With r2SCAN, we obtain for Pd5SnTe2 (I4/mmm) a mean ε2 of the transitions between bands from 800 to 2500 nm of 32.7, a mean absorption of a small sphere in water from 700 to 1350 nm of 4.0 μm² per μm³ and a mean absorption of a small sphere in water from 400 to 700 nm of 18.2 μm² per μm³.
With r2SCAN, we obtain for tetragonal Sc₃VO (P4/mmm) a mean ε2 of the transitions between bands from 800 to 2500 nm of 21.2, a mean absorption of a small sphere in water from 700 to 1350 nm of 5.8 μm² per μm³ and a mean absorption of a small sphere in water from 400 to 700 nm of 17.1 μm² per μm³.
With r2SCAN, we obtain for orthorhombic CaPtGe (Pnma) a mean ε2 of the transitions between bands from 800 to 2500 nm of 32.1, a mean absorption of a small sphere in water from 700 to 1350 nm of 6.8 μm² per μm³ and a mean absorption of a small sphere in water from 400 to 700 nm of 23.4 μm² per μm³.
Calculations on rhombohedral SrLa₃Te₄ (R3̄m) with r2SCAN+rVV10 yield a mean ε2 of the transitions between bands from 800 to 2500 nm of 11.7, a mean absorption of a small sphere in water from 700 to 1350 nm of 24.5 μm² per μm³ and a mean absorption of a small sphere in water from 400 to 700 nm of 12.7 μm² per μm³.
With r2SCAN, we obtain for Zr4GaC2 (Cmcm) a mean ε2 of the transitions between bands from 800 to 2500 nm of 24.2, a mean absorption of a small sphere in water from 700 to 1350 nm of 7.1 μm² per μm³ and a mean absorption of a small sphere in water from 400 to 700 nm of 13.5 μm² per μm³.
With r2SCAN, we obtain for Mn6AlSi (P4/mmm) a mean ε2 of the transitions between bands from 800 to 2500 nm of 29.1, a mean absorption of a small sphere in water from 700 to 1350 nm of 5.1 μm² per μm³ and a mean absorption of a small sphere in water from 400 to 700 nm of 12.3 μm² per μm³.
Calculations on Er3Co2Ge4 (C2/m) with r2SCAN yield a mean ε2 of the transitions between bands from 800 to 2500 nm of 32.9, a mean absorption of a small sphere in water from 700 to 1350 nm of 6.1 μm² per μm³ and a mean absorption of a small sphere in water from 400 to 700 nm of 14.4 μm² per μm³.
Calculations on orthorhombic ZrIr (Cmcm) with r2SCAN yield a mean ε2 of the transitions between bands from 800 to 2500 nm of 29.7, a mean absorption of a small sphere in water from 700 to 1350 nm of 4.0 μm² per μm³ and a mean absorption of a small sphere in water from 400 to 700 nm of 11.9 μm² per μm³.
With r2SCAN+rVV10, we obtain for YSc2Te4 (C2/m) a mean ε2 of the transitions between bands from 800 to 2500 nm of 6.1, a mean absorption of a small sphere in water from 700 to 1350 nm of 5.7 μm² per μm³ and a mean absorption of a small sphere in water from 400 to 700 nm of 8.9 μm² per μm³.
Calculations on orthorhombic Y₃CuO (Cmcm) with r2SCAN yield a mean ε2 of the transitions between bands from 800 to 2500 nm of 27.7, a mean absorption of a small sphere in water from 700 to 1350 nm of 6.2 μm² per μm³ and a mean absorption of a small sphere in water from 400 to 700 nm of 28.6 μm² per μm³.
With r2SCAN+rVV10, we obtain for hexagonal Hf₂Se (P6₃/mmc) a mean ε2 of the transitions between bands from 800 to 2500 nm of 10.8, a mean absorption of a small sphere in water from 700 to 1350 nm of 3.5 μm² per μm³ and a mean absorption of a small sphere in water from 400 to 700 nm of 11.1 μm² per μm³.
Calculations on cubic ScAu₂Al (Fm3̄m) with r2SCAN yield a mean ε2 of the transitions between bands from 800 to 2500 nm of 26.1, a mean absorption of a small sphere in water from 700 to 1350 nm of 4.5 μm² per μm³ and a mean absorption of a small sphere in water from 400 to 700 nm of 22.9 μm² per μm³.